Computed values

| Crystal | System | Theory | Binding energy Eb of the oxygen 1s level with respect to the vacuum level on a scale anchored to one measured peak [eV] | Oxygen 1s core-electron binding energy shift (ΔCEBE) from O bonded to 2 H in gaseous H2O [eV] |
|---|---|---|---|---|
| gaseous dicobalt hexacarbonyl tert-butylacetylene (CCTBA) | O atom (bonded to C; one of 6 alike), isolated molecule | PBEsol ΔSCF on r²SCAN+rVV10 geometries | 539.51 | -0.39 |